Simulation summary

* Pb2I3Br (P63mc): r²SCAN+rVV10 distance between the nearest lead and bromine atoms 3.05 Å, distance between the nearest lead and iodine atoms 3.23 Å
* Ca₃Cu₂Ga₃ (Cmcm): r2SCAN meta-GGA reflectivity at 450 nm 55 %, reflectivity at 550 nm 62 %, reflectivity at 633 nm 61 %, reflectivity at 650 nm 61 %